Calculations on the (001) face of SiSn [P4322] (H-terminated 5.9 Å slab) with DFT (PBEsol) yield an IP of 5.2 eV.

Calculations on Ta7VCr2Mn2 [I4mm] with DFT (PBEsol) yield a density of states within about 0.4 eV of the Fermi energy of 0.804 states/eV per atom and a ΔH_mix relative to V4CrMn (P4/mmm) and Ta4CrMn (P4/mmm) of 24.62 meV/atom.

With r²SCAN+SOC, we obtain for ZrPd3Ge2 [Pmc21] a density of states within about 0.4 eV of the Fermi energy of 0.529 states/eV per atom.

With DFT (PBEsol), we obtain for gamma-MoC a C33 of 905.3 GPa, a C44 of 276.1 GPa, an isotropic Poisson ratio (VRH) of 0.215, a longitudinal acoustic velocity (polycrystalline average) of 9.058 km s⁻¹, an aggregate shear-wave velocity VS of 5.456 km s⁻¹ and a θD from the mean sound velocity of 829.5 K. Experiment gives MoC (hexagonal) a Poisson's ratio of 0.204. Experiment gives MoC (phase not stated) a Debye temperature of 620 K.

Calculations on the (10-11) surface of YAlSi2 [P-3m1] (16.9 Å film) with MACE-MPA-0 (machine-learned potential) yield a surface energy σ of 1.4 J/m^2.

Calculations on a Se-on-P substitution (SeP) (next to 3 Hf and 3 Zr) in HfZr3Sb2P2 [P3m1] (substitution level 1/8) with rev-vdW-DF2 yield a density of states within about 0.4 eV of the Fermi energy of 0.286 states/eV per atom.

With hybrid DFT (HSE06), we obtain for the (10-10) surface of Mg2Co3Ga [P63/mmc] (12.6 Å film) a net spin moment of 0.9 μB per atom.

With DFT (r2SCAN), we obtain for Zn8InGa3Mg4 [P-1] a mass density of 5.713 g/cm^3, an avg. NN distance rNN of 2.756 Å, a lattice constant a of 6.377 Å, a unit-cell parameter b of 6.518 Å, a c of 7.408 Å and an average nearest-neighbor distance around Ga (CN = 12) of 2.883 Å.

Calculations on the (010) surface of Ag3SF2 [Immm] (7.3 Å film) with MS-B86bl yield a density of states within about 0.2 eV of the Fermi energy of 0.264 states/eV per atom.

Calculations on a neutral Cu monovacancy (VCu) in RuCo2CuAl4 [R-3m] (32-atom supercell, elemental reference states) with optPBE-vdW yield a defect formation energy of 0.2 eV.

Calculations on a neutral Sn monovacancy (VSn) (site 2 of 3) in Pb3CdSn3Te7 [P1] (28 atoms per supercell) with DFT (r2SCAN) yield an average outward displacement of the defect's nearest neighbors of 0.014 Å and a displacement d_max of the most displaced host atom of 0.228 Å.

Calculations on PtNi2Ag3O6 [C2/m] with PBEsol+DMFT yield a max. long-lived d moment (PM state) of 1.732 μB and a maximum instantaneous local moment of a d shell of 1.825 μB.

With SevenNet-l3i5 (machine-learned potential), we obtain for Pb substituting for In (next to 2 Ca, 8 In and 2 Rh) in CaRhIn4 [Pmma] (1 in 16) an energy of substitution of 0.4 eV.

Calculations on a 2D sheet of SiSTe [P21/c] (layer number N = 1) with r²SCAN+D3(BJ) yield an energy of cleavage of 0.2 J/m^2.

Calculations on a Li-on-Cr substitution (LiCr) in cubic Laves phase TaCr2 (25% Li-doped) with DFT (r2SCAN) yield a lattice constant a of 6.868 Å, an average distance from the dopant site to its 6 nearest neighbors of 2.487 Å and an atomic volume change ΔΩ/Ω0 of -1.458 %.

With PET-MAD-S 1.6 (machine-learned potential), we obtain for Sr2PdGa3 [P-6m2] (remark: without LO-TO splitting) an ω_max(Γ) of 219 cm^-1.

Calculations on a Ni-on-Rh substitution (NiRh) in RhPt2Zn [Cmmm] (substitution level 1/8) with HSEsol yield a density of states within about 0.4 eV of the Fermi energy of 0.523 states/eV per atom.

Calculations on Pt substituting for Ir (next to 7 Ir and 5 Ti) in TiIr2 [C2/m] (1 in 24) with PET-OMat-S (machine-learned potential) yield an energy of substitution of -0.2 eV.

Calculations on a Cu-on-Ge substitution (CuGe) in Cd2GeAs4 [Pnma] (substitution level 1/4) with DFT (PBEsol) (remark: doubtful) yield an energy of substitution of 1.4 eV.

Calculations on Ba3LaO4 [C2/m] with HISS yield a density of states within about 0.2 eV of the Fermi energy of 0.207 states/eV per atom.

With r²SCAN+SOC, we obtain for the (100) face of ScPd2In7 [I4/mmm] (9.0 Å slab) a workfunction of 4.4 eV.

Calculations on a Sc-on-Au substitution (ScAu) in B11 TiAu (substitution level 1/16) with HISS yield a density of states within about 0.4 eV of the Fermi energy of 0.358 states/eV per atom.

Calculations on Zn4STe3 [I-42m] with DFT (PBEsol) yield a C13 of 45.66 GPa, a C33 of 78.89 GPa, a C44 of 35.80 GPa, an isotropic Poisson ratio (VRH) of 0.298, a longitudinal acoustic velocity (polycrystalline average) of 4.079 km s⁻¹ and an aggregate shear-wave velocity VS of 2.186 km s⁻¹.

Calculations on Ce2GeCl2 [P-3m1] with rev-vdW-DF2 (remark: doubtful: the average over energy may be far from the value at the Fermi level itself, and can even change the other way) yield a density of states within about 0.4 eV of the Fermi energy of 2.878 states/eV per atom.